First-principles data

With vdW-DF2, we obtain for the point defect Sb_Te in hexagonal ordered In0.5Ga0.5S0.5Te0.5 [#187] (1 in every 8 substituted) a ΔE_sub of 1.0 eV. Calculations on tetragonal SrGeN2 [#122] with GLLB-SC yield a CBM effective mass of 0.33 m_0. With rVV10, we obtain for trigonal PbZnTe2 [#156] a lowest Γ-point phonon frequency excluding acoustic modes (imaginary reported as negative) of 16.38 1/cm. With HSE, we obtain for the (100) surface of Cd2SnSiP4 [I-4] (11.5 Å film) an E_surf of 0.9 J/m². Calculations on orthorhombic MgPt4NiPd3 [#42] with EAM (force field) yield a Voigt–Reuss–Hill shear modulus of 54.38 GPa, a VRH Young's modulus of 149.5 GPa, a highest Γ-point phonon frequency of the simulation cell of 385.2 1/cm, an enthalpy of mixing ΔH_mix from the I4/mmm end members MgPt4Pd4 and MgPt4Ni4 of 5.788 meV per atom, a Poisson's ratio (Hill) of 0.374 and a longitudinal wave velocity of the polycrystalline aggregate of 4.290 km/s. Calculations on the point defect Bi_As in tetragonal La4Ge2As [#122] (1 in every 4 substituted) with GGA-PBEsol yield a ΔE_sub of 1.0 eV. With GFN1-xTB (tight binding), we obtain for SnSi4Ge4C [Cm] a computed energy band gap of 0.0 eV. Calculations on Sn substituting for Sb (next to 3 Pt) in Ba2PtCuSb2 [P-6m2] (1 in 8) with r²SCAN+rVV10+SOC yield a ΔE_sub of 0.8 eV.